DFT results

Compound	Case	Functional	Remark	Result
H-terminated Si(110) (one H per surface Si atom)	etch step (*Si)(*SiH)2SiF + HF(g) + HF(g) → (*Si)(*SiH)SiF2 + *SiH2 + HF(g) (HF breaking the Si-Si chain bond, with a second HF as the proton's relay), 1.25 nm² surface cell	r2SCAN+rVV10	its k-points omit Γ, so the gap may be too wide	highest occupied orbital energy of the initial slab on the absolute vacuum scale -5.45 eV; E$_{LUMO}$ (slab, before reaction, vs. vacuum) -3.37 eV; E$_{HOMO}$ of the reacted slab (E$_{vac}$ = 0, any gas product removed) -5.50 eV
α-quartz SiO2(10-10) with 7.6 vicinal silanols per nm²	etch step (*O)3Si(OH) + HF(g) → (*O)3SiF + H2O(g) (HF replacing OH, with a neighbouring group of the surface as the proton's relay), 1.31 nm² surface cell	r2SCAN+rVV10	-	highest occupied orbital energy of the initial slab on the absolute vacuum scale -8.50 eV; E$_{LUMO}$ (slab, before reaction, vs. vacuum) -2.06 eV; E$_{HOMO}$ of the reacted slab (E$_{vac}$ = 0, any gas product removed) -8.18 eV; E$_{LUMO}$ − E$_{vac}$ of the slab (after the step, any gaseous product desorbed) -1.96 eV
NH$_2$/NH-terminated β-Si$_3$N$_4$(10$\bar{1}$0) (4.5 NH$_2$/nm², 4.5 NH/nm²)	etch step (*N)3Si(NH2) + H2O(g) → (*N)3Si(OH) + NH3(g) (H2O replacing NH2), 1.32 nm² surface cell	r2SCAN+rVV10	-	highest occupied orbital energy of the initial slab on the absolute vacuum scale -4.84 eV; E$_{LUMO}$ (slab, before reaction, vs. vacuum) -0.72 eV; E$_{HOMO}$ of the reacted slab (E$_{vac}$ = 0, any gas product removed) -4.90 eV; E$_{LUMO}$ − E$_{vac}$ of the slab (after the step, any gaseous product desorbed) -0.82 eV